Computed values

tetragonal Sc<sub>10</sub>HfZrAg<sub>8</sub> (#139) was studied in PET-MAD-S 1.6 (machine-learned potential), where its polycrystalline shear wave velocity equals 2.383 km/s and its Θ<sub>D</sub> (elastic) equals 288.0 K. Within SevenNet-0 (machine-learned potential), AuAg3In8 (Pm-3m) is found to have an arithmetic mean of the Voigt and Reuss shear moduli of 7.33 GPa, a VRH Young's modulus of 20.82 GPa, an elastic stiffness c11 of 52.40 GPa, an elastic stiffness c12 of 38.45 GPa, an elastic stiffness c44 of 7.58 GPa and a Hill-averaged Poisson ratio of 0.419.